DFT results

CH2C(a) → CH2(a) + C(a) on the iridium (211) surface | rev-vdW-DF2 (remark: not checked against measurements) | reaction energy E_rxn, non-interacting separate adsorbates 0.00 eV
Ge(111), with one F on each top Ge atom, etch step (*Ge)2GeF2 + HF(g) → (*Ge)GeF3 + *GeH (HF breaking the Ge-Ge back bond; once the site has reacted with 1 F2), 1.25 nm² cell | rev-vdW-DF2//r2SCAN+rVV10 (remark: not checked against measurements; an adsorbed atom starts beneath the surface; other bonds change too) | energy of reaction (infinitely separated reactants to product) 0.14 eV